First-principles data

Calculations on F on O's site next to Mg on Si's site in alpha-quartz SiO2 (P3221) (net spin 1 μB at charge 0 and 0 μB at charge -1) with DFT (r2SCAN) (remark: such values missed their lab check) yield a relaxation energy in charge state 0, from the equilibrium geometry of charge state -1 of 0.66 eV, a mean number of phonons emitted (Huang–Rhys factor) on relaxing in charge state 0 from the charge -1 geometry of 19, an effective harmonic phonon energy of the q = 0 potential energy curve in the 0/-1 configuration coordinate diagram of 20 meV, a relaxation energy in charge state -1, from the equilibrium geometry of charge state 0 of 1.04 eV, a mean number of phonons emitted (Huang–Rhys factor) on relaxing in charge state -1 from the charge 0 geometry of 30 and an effective harmonic phonon energy of the q = -1 potential energy curve in the 0/-1 configuration coordinate diagram of 26 meV.
With hybrid DFT (HSE06), we obtain for the ($\mathrm{S_{C}}$ + $\mathrm{H_{i}}$) complex in 4H-SiC (on the quasi-cubic site of C, net spin 0 μB at charge +3 and 1 μB at charge +2) (remark: a lower electronic state was found; it has rearranged away from the named sites; one charge is never the lowest (negative U); the pair isn't bound at some charges; from an extrapolated curve; such values missed their lab check) a relaxation energy in charge state +2, from the equilibrium geometry of charge state +3 of 1.00 eV.
With DD-r2SCAN, we obtain for interstitial N in HfZrO4 (Pc) (net spin 1 μB at charge +4 and 0 μB at charge +3, in a metastable form at charge +3) (remark: one charge is never the lowest (negative U); an unsure charge correction; from an extrapolated curve; such values missed their lab check) a relaxation energy in charge state +4, from the equilibrium geometry of charge state +3 of 1.70 eV and a mean number of phonons emitted (Huang–Rhys factor) on relaxing in charge state +4 from the charge +3 geometry of 44.
Calculations on the ($\mathrm{N_{O}}$ + $\mathrm{V_{O}}$) complex in m-HfO$_2$ (on the O site with 4 Hf neighbours at a mean 2.20 Å and the O site with 4 Hf neighbours at a mean 2.20 Å, net spin 0 μB at charge -1 and 1 μB at charge -2, in a metastable form at charge -2) with DFT (r2SCAN) (remark: the pair isn't bound at some charges; one charge would lose its carrier to a band; from an extrapolated curve; such values missed their lab check) yield a relaxation energy in charge state -2, from the equilibrium geometry of charge state -1 of 0.56 eV and a mean number of phonons emitted (Huang–Rhys factor) on relaxing in charge state -2 from the charge -1 geometry of 14.
With DFT (r2SCAN), we obtain for $\mathrm{Zn_{C}}$ in cubic diamond (C) (net spin 2 μB at charge 0 and 1 μB at charge -1) (remark: the spin is unsure; such values missed their lab check) a relaxation energy in charge state 0, from the equilibrium geometry of charge state -1 of 0.12 eV, a mean number of phonons emitted (Huang–Rhys factor) on relaxing in charge state 0 from the charge -1 geometry of 1.9, an effective harmonic phonon energy of the q = 0 potential energy curve in the 0/-1 configuration coordinate diagram of 63 meV, a relaxation energy in charge state -1, from the equilibrium geometry of charge state 0 of 0.12 eV, a mean number of phonons emitted (Huang–Rhys factor) on relaxing in charge state -1 from the charge 0 geometry of 1.8 and an effective harmonic phonon energy of the q = -1 potential energy curve in the 0/-1 configuration coordinate diagram of 65 meV.
Calculations on $\mathrm{Os_{Al}}$ in 2H-AlN (net spin 2 μB at charge -1 and 3 μB at charge -2) with HISS (remark: from an extrapolated curve; such values missed their lab check) yield a relaxation energy in charge state -1, from the equilibrium geometry of charge state -2 of 1.22 eV and a mean number of phonons emitted (Huang–Rhys factor) on relaxing in charge state -1 from the charge -2 geometry of 82.
With DD-r2SCAN, we obtain for $\mathrm{Tc_{Zr}}$ in m-ZrO$_2$ (net spin 0 μB at charge +3 and 1 μB at charge +2) (remark: such values missed their lab check) a relaxation energy in charge state +3, from the equilibrium geometry of charge state +2 of 0.85 eV, a mean number of phonons emitted (Huang–Rhys factor) on relaxing in charge state +3 from the charge +2 geometry of 18, an effective harmonic phonon energy of the q = +3 potential energy curve in the +3/+2 configuration coordinate diagram of 38 meV, a relaxation energy in charge state +2, from the equilibrium geometry of charge state +3 of 0.95 eV, a mean number of phonons emitted (Huang–Rhys factor) on relaxing in charge state +2 from the charge +3 geometry of 21 and an effective harmonic phonon energy of the q = +2 potential energy curve in the +3/+2 configuration coordinate diagram of 38 meV.
With DD-r2SCAN, we obtain for Tc on Al's site in alpha-Al2O3 (R-3c) (net spin 1 μB at charge -1 and 0 μB at charge -2) (remark: a lower electronic state was found; such values missed their lab check) a relaxation energy in charge state -1, from the equilibrium geometry of charge state -2 of 1.33 eV, a mean number of phonons emitted (Huang–Rhys factor) on relaxing in charge state -1 from the charge -2 geometry of 20, an effective harmonic phonon energy of the q = -1 potential energy curve in the -1/-2 configuration coordinate diagram of 58 meV, a relaxation energy in charge state -2, from the equilibrium geometry of charge state -1 of 1.25 eV, a mean number of phonons emitted (Huang–Rhys factor) on relaxing in charge state -2 from the charge -1 geometry of 19 and an effective harmonic phonon energy of the q = -2 potential energy curve in the -1/-2 configuration coordinate diagram of 56 meV.
Calculations on the ($\mathrm{O_{N}}$ + $\mathrm{H_{i}}$) complex in beta-Si$_3$N$_4$ (P6$_3$/m) (on the N site with 3 Si neighbours at a mean 1.74 Å, net spin 0 μB at charge -2 and 1 μB at charge -3, in a metastable form at charge -2) with hybrid DFT (HSE06) (remark: it has rearranged away from the named sites; one charge is never the lowest (negative U); the pair isn't bound at some charges; from an extrapolated curve; such values missed their lab check) yield a relaxation energy in charge state -3, from the equilibrium geometry of charge state -2 of 1.29 eV and a mean number of phonons emitted (Huang–Rhys factor) on relaxing in charge state -3 from the charge -2 geometry of 29.